Crystal  Space group  Functional  V/N [A^3/atom]
LiMg2AlS4  Pmn21  r2SCAN meta-GGA  21
Sr4RuO6  R-3c  r2SCAN meta-GGA  15
Ta35WN18  Cm  DFT (PBEsol)  13
Ag7BeHgIn23As16Se16  P1  HSEsol  27